First-principles data

BEEF-vdW predicts that neutral Ca_{Au} (5-fold site) in Ga4InAu3Ca2 (P-4m2) (supercell size: 30 atoms, reference: pure elements) (remark: doubtful: it includes the strain energy of another functional's geometry) has a defect formation energy of 2.3 eV.

r²SCAN+SOC predicts that a neutral Ti-on-Sc antisite in ScHf2Zr4Ti (P4/mmm) (32-atom cell, from the pure elements) (remark: doubtful: it includes the strain energy of another functional's geometry) has a defect formation energy of 0.1 eV.